formula	space group	case	theory	remark	result
reaction Ir(Me-amd)* + H* → Ir* + HMe-amd* on Si-terminated IrSi(011) (axes b < a < c)	-	HMe-amd: N,N'-dimethylacetamidine, Me-amd: N,N'-dimethylacetamidinate	harmonic transition-state theory on rev-vdW-DF2	this method missed its lab check on barriers; the saddle is only one stage's, and another may be higher; DFT didn't follow the whole path	lg(k_rev/s⁻¹) at 300 °C, site-normalised, unit coverages 9.3
bare Mo(110)	-	bis(cyclopentadienyl)dihydridomolybdenum adsorbed on a full inhibitor layer of (dimethylamino)trimethylsilane (bound by SiMe3(NMe2) → SiC5H14N* + ½ H2; 2.0 per nm²), 1.54 nm² cell	r2SCAN+rVV10	it binds more strongly between the inhibitors	shortest distance from the molecule's Mo to an inhibitor's H 3.17 Å; vertical distance of the precursor's Mo above the undisturbed layer's highest heavy atom 2.3 Å; q_Bader of the adsorbed molecule 0.01 e
ferroelectric orthorhombic HfO2	-	hydrogen-vacancy pair (H_{i}–v_{Hf}), charge -3, C1 symmetry, local vibrational mode: the 2nd highest of 2, a bend or wag of H across its bond to O	HSE06 at r2SCAN's lattice	-	mode frequency (harmonic) 882 cm-1
amorphous Ta2O5 with 4.7 OH per nm²	-	reaction C5H7O2* + H* → Hacac at a full inhibitor layer of acetylacetone (enol) (bound by Hacac + OH* → C5H7O2* + H2O; 3.1 per nm²), 1.27 nm² cell	optB88-vdW//r2SCAN+rVV10	r2SCAN+rVV10 missed its lab check on layers' densities and losses; one patch of a glass that a learned potential made; other bonds change too; the gaseous product is hardly bound there; the slab has a lower form	ΔE_rxn (adsorbed products) 1.16 eV
fragmentation of surface-bound (CH3)2NNH2 into surface-bound N(CH3)2 and NH2 on the (001) face of beta-Mo2N terminated by molybdenum and nitrogen	-	-	harmonic transition-state theory on r2SCAN+rVV10//rev-vdW-DF2	the same calculation in rev-vdW-DF2 missed its lab check on barriers	base-10 logarithm of the forward reaction rate constant in s⁻¹ at 200 °C 10.9; base-10 logarithm of the forward reaction rate constant in s⁻¹ at 300 °C 11.3; base-10 logarithm of the forward reaction rate constant in s⁻¹ at 400 °C 11.6; lg(k_rev/s⁻¹) at 300 °C, site-normalised, unit coverages -6.7; base-10 logarithm of the reactive sticking coefficient at 300 °C 0.0
non-crystalline Al2O3 with 7.2 surface OH groups per square nanometer	-	reaction O-H* + SiMe(NMe2)3 → O-SiMe(NMe2)2* + HNMe2 (SiMe(NMe2)3 = tris(dimethylamino)(methyl)silane), 1.11 nm² cell, gas at 10 Pa	transition-state theory on r2SCAN+rVV10	this method missed its lab check on sticking probabilities; a higher saddle may lie on the way; one patch of a glass that a learned potential made; the slab has a lower form	log10(net TOF / s⁻¹) at 150 °C, without competing reactions -2.2; log10(net TOF / s⁻¹) at 250 °C, without competing reactions -2.8; log10(net TOF / s⁻¹) at 350 °C, without competing reactions -3.3; log10(net TOF / s⁻¹) at 450 °C, without competing reactions -3.6
F interstitial in amorphous In-Ga-Zn-O (In:Ga:Zn = 2:2:1)	-	at a site where it rests at charge -1 as a fluoride ion, with F bonded to Ga at 1.96 Å, Ga at 2.15 Å, Fermi level at the conduction band minimum, against ½F2	HSE06 (relaxed in HSE06)	a learned potential made the glass; not checked against measurements; one site in one model	energy required to form the defect in charge state -1 -2.80 eV
slab model of the tetragonal ZrO2 (100) surface (P42/nmc, free-standing, 8 cation layers)	-	indexed on a 3.6 × 3.6 × 5.2 Å cell, with 3 HF taken up on each face per 37 Å² cell	r2SCAN+rVV10	not checked against measurements; it may have no barrier to the lower form; sensitive to the arrangement of H; only metastable	mean bond length in cation plane 1 from the higher-E_vac surface 2.081 Å; mean bond length in cation plane 2 from the higher-E_vac surface 2.159 Å; mean bond length in cation plane 3 from the higher-E_vac surface 2.166 Å; mean bond length in cation plane 4 from the higher-E_vac surface 2.159 Å; mean bond length in cation plane 5 from the higher-E_vac surface 2.138 Å; mean bond length in cation plane 6 from the higher-E_vac surface 2.133 Å
t-Te	-	sulfur substitutional (STe), in the growth that favours it most, with chemical potentials relative to the elements of 0 eV for S and 0 eV for Te	r2SCAN+rVV10 with HSE06 band edges	an unsure finite-size correction; the defect may not keep this charge in a larger cell; not checked against measurements	defect formation energy at the valence band maximum (q = -1) 1.18 eV
bare Ru(0001)	-	reaction [C6H17N2Si]* + Ru(chd)(CO)3 → [C6H17N2Si]Ru(chd)(CO)2* + CO (Ru(chd)(CO)3 = tricarbonyl(1,3-cyclohexadiene)ruthenium) at a full inhibitor layer of bis(dimethylamino)dimethylsilane (bound by SiMe2(NMe2)2 → SiC6H17N2* + ½ H2; 1.9 per nm²), 1.57 nm² cell	r2SCAN+rVV10	not checked against measurements; a spectator ligand has slipped on or left its metal; from a constrained structure, not a true saddle; the true top may be higher	ΔE_TS (vs. separated reactants) 1.43 eV; E_TS − E_IS, with the adsorbed state as initial state (IS) 2.03 eV
monoclinic Ga2O3	-	oxygen-oxygen pair (O_{i}–O_{i}), charge -2	r2SCAN meta-GGA	-	mean Bader charge per atom for 2 O atoms lying 0.7 Å from the defect center -0.70 e; mean Bader charge per atom for 2 Ga atoms lying 2.3 Å from the defect center 1.95 e; mean Bader charge per atom for 2 O atoms lying 2.4 Å from the defect center -1.30 e; mean Bader charge per atom for 2 Ga atoms lying 2.4 Å from the defect center 2.00 e; mean Bader charge per atom for 2 O atoms lying 2.7 Å from the defect center -1.30 e; mean Bader charge per atom for 2 O atoms lying 2.9 Å from the defect center -1.30 e
non-crystalline SiO2 with 4.1 surface OH groups per square nanometer	-	reaction O-H* + Mo(cht)(CO)3 → O-Mo(CO)3(cht·H)* (Mo(cht)(CO)3 = tricarbonyl(cycloheptatriene)molybdenum) at a full inhibitor layer of bis(dimethylamino)dimethylsilane (bound by SiMe2(NMe2)2 + H* → SiC4H12N* + C2H7N; 2.1 per nm²), 1.45 nm² cell, gas at 10 Pa	transition-state theory on r2SCAN+rVV10	not checked against measurements; one patch of a glass that a learned potential made; the product can fall back, so it assumes a further step that takes 1 s; the slab has a lower form; with estimated vibrations	log10(net TOF / s⁻¹) at 150 °C, without competing reactions -18.2; log10(net TOF / s⁻¹) at 250 °C, without competing reactions -17.4; log10(net TOF / s⁻¹) at 350 °C, without competing reactions -16.9
clean Pd(110) surface after uptake of 18.7 Cl atoms/nm²	-	removal of one surface atom as PdCl2(g), 0.86 nm² cell	rev-vdW-DF2//r2SCAN+rVV10	not checked against measurements; a rebuilt layer, which a real surface needn't reach; an upper bound; its electronic state is in doubt; r2SCAN+rVV10's magnetism here may be an artefact	removal energy at the easiest site found, with any ligands taken from the surface 3.97 eV
substitutional fluorine impurity (F_O) in an amorphous oxide of In and Ga in the atomic ratio 1:2	-	at an O site originally bonded to Ga at 1.84 Å, In at 2.11 Å, In at 2.19 Å, Fermi level at the conduction band minimum, against ½F2 and ½O2	r2SCAN meta-GGA	a learned potential made the glass; not checked against measurements; one site in one model	energy required to form the defect in charge state +1 -0.54 eV; energy required to form the defect in charge state -1 0.35 eV
AlN	P63mc	ordered alloy with Y on 1 of 6 Al sites, wurtzite structure, neutral Al5YN6 cell of symmetry P31m, in tension along [0001], other stresses relaxed	r2SCAN meta-GGA	-	lateral strain ε_lat normal to the plane containing the load axis and [2-1-10] at 14.3% longitudinal tensile strain -2.1 %; lateral strain ε_lat normal to the plane containing the load axis and [2-1-10] at 15% longitudinal tensile strain -2.2 %; lateral strain ε_lat normal to the plane containing the load axis and [2-1-10] at 15.6% longitudinal tensile strain -2.2 %; lateral strain ε_lat normal to the plane containing the load axis and [2-1-10] at 16.2% longitudinal tensile strain -2.2 %
diamond cubic Si	-	carbon-germanium pair (C_{i}–Ge_{Si}), charge -1, spin 1/2, about Cs symmetry, nucleus: Si with 4 Si at 2.37 to 2.44 Å, 3.37 Å from the atom with the most spin	PBEsol on HSE06 geometries	-	N↑ − N↓ in the atom's Voronoi cell 0.034 electrons
2×1 reconstruction of the clean Ge(001) surface	-	reaction SiH3CH3(g) → SiH2CH3* + H* (dissociative adsorption) at neighbouring atoms of two dimers in one row (bare Ge and bare Ge), 2.56 nm² cell	transition-state theory on HSE06-D3(BJ)//r2SCAN+rVV10	r2SCAN+rVV10 missed its lab check on barriers	log10 of the gas-surface reaction rate in s⁻¹ per free site at a reactant gas pressure of 1 Torr and 300 °C 0.6; log10 of the gas-surface reaction rate in s⁻¹ per free site at a reactant gas pressure of 1 Torr and 400 °C 0.8; log10 of the gas-surface reaction rate in s⁻¹ per free site at a reactant gas pressure of 1 Torr and 500 °C 1.0; log10(k/s⁻¹) from the adsorbed state at 300 °C 6.2; log10(k/s⁻¹) from the adsorbed state at 400 °C 7.1; log10(k/s⁻¹) from the adsorbed state at 500 °C 7.8
acid ionization [Ag(OH)(H2O)](aq) ⇌ H⁺(aq) + [Ag(OH)2]⁻(aq)	-	-	PBE0-D3(BJ)/SMD//B3LYP-D4 with no outer waters and a literature proton hydration energy	the same calculation in ωB97M-V/SMD missed its lab check; the method's mean absolute error on like measurements is 4.1 log units	negative base-10 logarithm of the acid dissociation constant at 25 °C 13.4
bare CoSi2(111), ending in a Si-Co-Si trilayer	-	C atom (in C5O5W; bonded to O and W; one of 5 alike) of reacted W(CO)6 (split into C5O5W (on Co and Si) and CO (on Co)), coverage 0.91 per nm²	r2SCAN+rVV10	other products may be lower	d_C-O 1.15 Å; d_C-W 2.05 Å; z − z(top heavy atom of the adsorbate-free surface) 2.6 Å
cubic InAs	F-43m	interstitial silicon (Si_{i})	HSE06 + a hydrogenic model with r2SCAN's band mass	a lower state may be missing; spin-orbit coupling matters here, and is left out; this method missed its lab check	transition level ε(2+/+) measured from the VBM 0.42 eV; transition level ε(2+/+) measured down from the CBM 0.01 eV; transition level ε(+/0) measured from the VBM 0.43 eV; transition level ε(+/0) measured down from the CBM 0.00 eV
CH2CCHCH on the (111) surface of iridium	-	-	RPBE//rev-vdW-DF2	the same calculation in rev-vdW-DF2 missed its lab check	reaction energy of formation from gaseous CH4 and gaseous H2 4.65 eV
the reaction Ni(tmeda)Cl2* + Si* → Ni(tmeda)Cl* + SiCl* on Ni/Si-terminated NiSi(111)	-	tmeda: tetramethylethylenediamine	harmonic transition-state theory on optB88-vdW//rev-vdW-DF2	the same calculation in rev-vdW-DF2 missed its lab check on barriers; the surface itself rearranges; a much lower path may exist; only an estimate, as no saddle converged; further bonds break past the saddle	log10 of the forward reaction rate per site in s⁻¹ at unit coverages and 200 °C -2.6; log10 of the forward reaction rate per site in s⁻¹ at unit coverages and 300 °C 0.1; log10 of the forward reaction rate per site in s⁻¹ at unit coverages and 400 °C 2.1; lg(k_rev/s⁻¹) at 300 °C, site-normalised, unit coverages -12.5
D022 Al3Ti(112) roughened by a half-monolayer strip of its own atoms between two straight steps	-	steps about 10.8 Å apart, 110 Å² surface cell	PBEsol + Boltzmann transport	the same calculation in r2SCAN missed its lab check on pure metals	1 − p, with p the Fuchs specularity parameter (0 for specular reflection) 0.668; Δρ·d per surface, thick-film limit, averaged over current directions 16.85 μΩ cm nm; Δρ_∥·t per surface in the large-thickness limit (current parallel to the steps, along [11-1]) 17.11 μΩ cm nm; surface-scattering resistivity × thickness per surface of a thick film, for transport across the steps along [1-10] 16.46 μΩ cm nm
cubic HfN	Fm-3m	zinc diffusing by the vacancy mechanism, on Hf's site, paired with a vacancy of Hf	r2SCAN meta-GGA	not checked against measurements	E_b(solute–vacancy), with E_b > 0 for attraction 0.10 eV
magnesium-doped Hf0.5Zr0.5O2 in the polar Pca2_1 phase, Mg on 3.12% of cation sites with compensating V_O on 1.56% of O sites	-	clamped to the polar phase's (111) plane at -2% biaxial strain, in its own lowest orientation, one quasi-random Zr16Hf15MgO63 cell	r2SCAN meta-GGA	not checked against measurements	ΔE vs. polar Pca21 film 0.0 meV per formula unit
SiICH3 on the (111) surface of copper	-	-	optB88-vdW//rev-vdW-DF2	the same calculation in rev-vdW-DF2 missed its lab check; some starts fell apart, so it may be short-lived	formation energy w.r.t. CH4(g) + SiH4(g) + HI(g) + H2(g) 0.65 eV
Cu(P(CH3)3)Cp adsorbed on Al-terminated θ-CuAl2(001)	-	-	r2SCAN+rVV10//rev-vdW-DF2	the same calculation in rev-vdW-DF2 missed its lab check on binding energies	adsorption free energy in the harmonic approximation at 200 °C and 10 Pa -0.39 eV; adsorption free energy in the harmonic approximation at 300 °C and 10 Pa -0.11 eV; adsorption free energy in the harmonic approximation at 400 °C and 10 Pa 0.17 eV
gaseous V(NH2)3	-	name: triamidovanadium	ωB97M-V//ωB97X-D3(BJ)	-	V 3d AO contribution to the excess-electron MO (optimized anion) 76 %; V 4s AO contribution to the excess-electron MO (optimized anion) 22 %; rms radius of the added electron's orbital at the anion equilibrium geometry 1.5 Å
tetragonal Sc3MgRu2	P4/mmm	-	DFT (PBEsol)	not checked against measurements	aa component of the squared intraband plasma frequency, (ħω_p,aa)² 20.4 eV²; squared Drude plasma frequency (ħω_p)² along c 24.9 eV²
the fourth intermediate in the aqueous cleavage of the Si-N bond of Si(NH2)2(OH)-N(SiH3)2 (a cluster model of silicon nitride) by HF with H3O⁺	-	3 further explicit waters, etchant at 1 mol/L, its parts already together, associative path; at this point: adduct	B3LYP-D4/C-PCM	-	Si–N_LG distance (LG: leaving group) 1.823 Å; new Si–F bond length 1.716 Å; angle between the newly bound group and the leaving group at the reaction center 91 deg
gas-phase ligand exchange Zn(CH3)2 + Zn(C2H5)2 → Zn(C2H5)(CH3) + Zn(C2H5)(CH3)	-	-	transition-state theory with Eckart tunneling on ωB97M-V//ωB97X-D3(BJ)	not checked against measurements	log10 k_HPL at 100 °C (k in cm³/molecule/s) -16.9; log10 k_HPL at 200 °C (k in cm³/molecule/s) -16.4; log10 k_HPL at 300 °C (k in cm³/molecule/s) -16.1; log10 k_HPL at 400 °C (k in cm³/molecule/s) -15.8
cubic TaC	Fm-3m	substitutional nickel on the tantalum site (NiTa), rich limits set by the pure elements or spontaneous vacancies, ignoring other compounds	RPBE on r2SCAN geometries	not checked against measurements	dissolution energy of Ni from bulk Ni (Ta-rich) 2.54 eV; dissolution energy of Ni from bulk Ni (C-rich) 2.13 eV